First-principles data

A surface P atom (bonded to 2 F and N of the adsorbate; 0.8 Å above the adsorbate-free surface's top heavy atom) beside reacted NF3 (split into N (on In and P), 2 × F (on P) and F (on In)) on bare InP(110) surface (0.68 nm⁻² coverage) was studied in r²SCAN on r²SCAN+rVV10 geometries (remark: other products may be lower), where its ground-state QTAIM charge of P equals 2.25 e and its P Bader charge (core-hole state, incl. hole charge) equals 2.04 e.